First-principles data

r2SCAN on HSE06 geometries gives a Zr dopant on a Hf site complexed with a C dopant on an O site in m-hafnium dioxide (charge +3, spin 1/2, on the O site with 3 Hf at a mean 2.08 Å, about C1 symmetry, nucleus: O with 1 C at 1.40 Å and 3 Hf at 2.19 to 2.60 Å, 1.4 Å from the atom with the most spin) a C_Q(¹⁷O) of -7.95 MHz and a spin density integrated over the atom's Voronoi cell of 0.093 electrons.
HSE06 predicts that the Al vacancy complexed with a Hf dopant on an Al site in α-aluminium oxide in R3̄c (charge -1, spin 1/2, about C1 symmetry, nucleus: O with 4 Al at 1.86 to 2.02 Å, 2.5 Å from the atom with the most spin) (remark: the sign means little, as η is near 1) has a C_Q(¹⁷O) of 0.98 MHz and a quadrupole asymmetry parameter of 0.99.